Simulation summary

HfAl8 in I4/mmm; PET-OMat-S (machine-learned potential); E_form -0.1 eV/atom
MgPb3S3Se in R3m, +1.5% biaxial strain in the (0001) plane; revPBE0; computed band gap 1.6 eV
LaBiAl2O6 in P-3m1; PBEsol; median optical transition energy 7.492 eV
Pd4Zn3Ag2 in Immm, on the lattice of Pd4Cd3Ag2; PBEsol; DOS within ~0.2 eV of EF 0.332 states/eV per atom
FeCoPd6 in P4/mmm; r2SCAN; DOS within ~0.2 eV of EF 0.720 states/eV per atom; spin polarization ratio near the Fermi energy -51.68 %; largest local spin magnetic moment μ_spin 3.487 Bohr magnetons
Sc5Sb in Cmmm; PBEsol; DOS within ~0.2 eV of EF 1.534 states/eV per atom
RbLiPb2S3 in Cm; HSE06; E_form -0.9 eV/atom
Ti2W2Co2NiPt in Cmmm, -1% biaxial strain in the (001) plane; PBEsol; computed band gap 0.0 eV
Ni2Au in P-3m1; PET-OMat-S (machine-learned potential); E_form 0.2 eV/atom
Li3PdGa2Al3 in P-62m; r2SCAN; C44 25.12 GPa; Hill-averaged Poisson ratio 0.272; longitudinal sound velocity vl (polycrystalline) 5.409 km/s; polycrystalline transverse sound velocity 3.029 km/s; ΘD (elastic) 404.2 K
Al3B4N5As2 in Imm2; r2SCAN+rVV10 (remark: doubtful: it includes the strain energy of another functional's geometry); E_form -0.7 eV/atom
ScNbF8 in Amm2; rSCAN (remark: doubtful: it includes the strain energy of another functional's geometry); E_form -3.6 eV/atom